Formula & Space group & Case & Method & Remark & Result \\
\hline
MgAl2S4 (magnesium thioaluminate) & I-42m & - & SCAN & doubtful: it includes the strain energy of another functional's geometry & formation enthalpy -1.42 eV/atom \\
O6SbSrV & Cm & - & PBEsol & doubtful: the cell and its end members may not have kept one structure & ΔE_mix vs. C2/m SrV2O6 and C2/m SrSb2O6 29.08 meV/atom \\
Cu11Sb3 & Pm & Pd-for-Cu substitution (site 6 of 6), 1 of 22 replaced & rev-vdW-DF2 & doubtful: it includes the strain energy of another functional's geometry & energy of substitution -0.60 eV \\
V6PtGa & Pm-3 & neutral Ga vacancy, 32-atom cell, from the pure elements & r2SCAN+D3(BJ)-ATM & - & formation enthalpy 4.21 eV \\
Ca2GaGeAs & P21/m & P substituting for Ge, 1 in 6 & HSE06 & - & energy of substitution -0.35 eV \\
Al2CuNiRu(100) & I4mm & thickness t = 4.4 Å & PBEsol & - & DOS near E_F (about ±0.2 eV) 0.811 states/eV per atom \\
WMo3S4Te4 & Cm & neutral W-on-Te antisite (site 1 of 4), 24-atom cell, from the pure elements & HSE06 & doubtful: it includes the strain energy of another functional's geometry & formation enthalpy 4.95 eV \\
rhombohedral graphite (carbon) & R-3m & - & HSE06 & - & calculated gap between the highest occupied and lowest unoccupied levels 0.048 eV \\
B2CrW & I41md & - & HISS & - & DOS near E_F (about ±0.4 eV) 0.281 states/eV per atom \\
BaTiO3 (barium titanate) & P21/m & Cs-for-Ba substitution, 1 of 6 replaced & HSE06 & - & energy of substitution 5.18 eV \\
MoSSe3W & P-6m2 & - & HISS & - & calculated maximum gap around the Fermi energy 1.054 eV; calculated gap between the highest occupied and lowest unoccupied levels 1.054 eV \\
Y2AgSe & Cmcm & (110) surface, 3.9 Å film & optPBE-vdW & - & electron work function 3.22 eV \\
MoPt4Rh4(100) & I4/mmm & thickness t = 12.2 Å & HSE06 & doubtful: it includes the strain energy of another functional's geometry & E_surf 2.53 J m⁻² \\
Al2Ga6NP7 & R3m & Se-for-P substitution (site 3 of 7), 1 of 21 replaced & LDA & doubtful: it includes the strain energy of another functional's geometry & energy of substitution 0.38 eV \\
AgCu4In & F-43m & neutral Cu antisite on the Ag site, relative to the pure elements, supercell of 24 atoms & BLYP & doubtful: it includes the strain energy of another functional's geometry & formation enthalpy -0.04 eV \\
Pd2NiGe4 & R-3m & (11-20) surface, 5.8 Å film & HSE06 & - & calculated bandgap 0.00 eV \\